DFT results

polar Pca2₁ Hf0.5Zr0.5O2 with cation-site fractions of 3.12% Ga and 3.12% Ta, unstressed, one Hf15Zr15GaTaO64 special quasi-random structure, single-domain, long axis labelled 1, positive 3 along the polarization relative to the fluorite parent phase by PBEsol (remark: not checked against measurements) -> elastic constant C11 355 GPa, elastic constant C22 379 GPa, elastic constant C33 375 GPa, elastic constant C23 126 GPa, elastic constant C13 107 GPa, elastic constant C12 137 GPa
polar o-Hf0.5Zr0.5O2 with 6.25% of the cations replaced by Ge, (111)-oriented film at -1% epitaxial strain, biaxial, one Hf15Zr15Ge2O64 special quasirandom structure, uniform switching through the t-phase by LDA (remark: not checked against measurements; the tetragonal structure is distorted) -> switching barrier 30.3 meV per formula unit, energy of the reversed state relative to the start, with the dopants left in place 3.7 meV per formula unit, spontaneous polarization (half the charge switched along c) 51.1 μC/cm²